{"formula": "purple plague (AuAl2)", "sg": "Fm-3m", "xc": "PET-OMAD-S (machine-learned potential)", "heat of formation [eV atom⁻¹]": -0.44, "lab value": "formation enthalpy -30.2 kcal/mol, or -0.437 eV/atom (298 K)"}
{"formula": "Ge3C", "sg": "P-4m2", "xc": "PET-OMAD-S (machine-learned potential)", "remark": "without LO-TO splitting", "highest optical phonon frequency at Γ [cm⁻¹]": 566}